Calculated properties

formula & space group & case & functional & result & experimental value \\
\hline
SnSi$_{5}$ & P3m1, #156 & - & LDA & elastic stiffness constant C$_{44}$ 44.86 GPa; Poisson's ratio (Hill) 0.263; hardness (Vickers, empirical estimate) 6.918 GPa; longitudinal wave speed c$_{L}$ in a polycrystal 6.598 km s⁻¹; isotropic aggregate V$_{S}$ 3.743 km s⁻¹; θ$_{D}$ from elastic constants 442.6 K & - \\
Ti$_{3}$SrBa$_{2}$O$_{9}$ & P3m1, #156 & - & MACE-MPA-0+D3(BJ) (machine-learned potential) & elastic stiffness constant C$_{44}$ 49.40 GPa; Poisson's ratio (Hill) 0.275; longitudinal wave speed c$_{L}$ in a polycrystal 6.192 km s⁻¹; isotropic aggregate V$_{S}$ 3.452 km s⁻¹; θ$_{D}$ from elastic constants 489.8 K & - \\
Fe$_{3}$VN & P4/mmm, #123 & - & MACE-MPA-0 (machine-learned potential) & elastic stiffness constant C$_{44}$ 73.17 GPa & - \\
rock-salt niobium carbide & Fm$\bar{3}$m, #225 & - & PBE & elastic stiffness constant C$_{44}$ 166.5 GPa & C44 = 150 GPa (rock salt, single crystal) \\
BiAlRh$_{4}$Zr$_{2}$ & R$\bar{3}$m, #166 & - & PET-OMAD-S (machine-learned potential) & elastic stiffness constant C$_{44}$ 26.53 GPa; Poisson's ratio (Hill) 0.395; longitudinal wave speed c$_{L}$ in a polycrystal 4.320 km s⁻¹; isotropic aggregate V$_{S}$ 1.802 km s⁻¹; θ$_{D}$ from elastic constants 237.3 K & - \\
LiLa & Pm$\bar{3}$m, #221 & - & PBEsol & elastic stiffness constant C$_{44}$ 25.52 GPa; Poisson's ratio (Hill) 0.296 & - \\
Na$_{6}$GeSe & P$\bar{6}$m2, #187 & - & MACE-MPA-0 (machine-learned potential) & elastic stiffness constant C$_{44}$ 6.65 GPa & - \\
VTiHfN$_{3}$ & P3m1, #156 & - & PET-OMAD-S (machine-learned potential) & elastic stiffness constant C$_{44}$ 185.1 GPa; Poisson's ratio (Hill) 0.271; longitudinal wave speed c$_{L}$ in a polycrystal 7.026 km s⁻¹; isotropic aggregate V$_{S}$ 3.940 km s⁻¹; θ$_{D}$ from elastic constants 611.1 K & - \\
L10 PtCo & P4/mmm, #123 & - & EAM (force field) & elastic stiffness constant C$_{44}$ 97.46 GPa; Poisson's ratio (Hill) 0.371; longitudinal wave speed c$_{L}$ in a polycrystal 4.457 km s⁻¹; isotropic aggregate V$_{S}$ 2.019 km s⁻¹; θ$_{D}$ from elastic constants 289.1 K & - \\
HgZnS2 & P63mc & on the lattice of HgZnSe2 & PBEsol & elastic stiffness constant C$_{44}$ 20.55 GPa; Poisson's ratio (Hill) 0.227; longitudinal wave speed c$_{L}$ in a polycrystal 3.376 km s⁻¹; isotropic aggregate V$_{S}$ 2.006 km s⁻¹; θ$_{D}$ from elastic constants 224.5 K & - \\
Ge$_{3}$C & P$\bar{4}$m2, #115 & - & GFN1-xTB (tight binding) & elastic stiffness constant C$_{44}$ 49.98 GPa; Poisson's ratio (Hill) 0.290; hardness (Vickers, empirical estimate) 7.038 GPa; longitudinal wave speed c$_{L}$ in a polycrystal 5.497 km s⁻¹; isotropic aggregate V$_{S}$ 2.988 km s⁻¹; θ$_{D}$ from elastic constants 376.7 K & - \\
AlIn$_{2}$Sb$_{3}$ & P3m1, #156 & - & MACE-MPA-0 (machine-learned potential) & elastic stiffness constant C$_{44}$ 16.01 GPa; Poisson's ratio (Hill) 0.308; hardness (Vickers, empirical estimate) 2.836 GPa; longitudinal wave speed c$_{L}$ in a polycrystal 3.656 km s⁻¹; isotropic aggregate V$_{S}$ 1.925 km s⁻¹; θ$_{D}$ from elastic constants 197.9 K & - \\